compound, symmetry, functional, remark, heat of formation [eV/atom], measured
Ag2Fe3Ge, "R-3m, no. 166", PET-OMat-S (machine-learned potential), not the ground state, 0.19, -
HfSe6TiV, "P3m1, no. 156", SevenNet-l3i5 (machine-learned potential), doubtful: it includes the strain energy of another functional's geometry, -1.00, -
La2Si2O7, C2/m, vdW-DF-cx, doubtful: it includes the strain energy of another functional's geometry, -3.24, -
Ta4Ti3W, "P4/mmm, no. 123", PET-OMAD-S (machine-learned potential), -, 0.04, -
AsIn6Sb5, "Pmm2, no. 25", r2SCAN meta-GGA, -, -0.26, -
CaNNi, "P42/mmc, no. 131", PET-OMat-S (machine-learned potential), -, -0.71, -
Mo2N, "P-31m, no. 162", OFR2, -, -0.40, "Mo2N (phase not stated): formation enthalpy = -19.5 kcal/mol, or -0.282 eV/atom (298.15 K, combustion calorimetry)"
ScAgNiGa, F-43m, PET-OMat-S (machine-learned potential), -, -0.36, -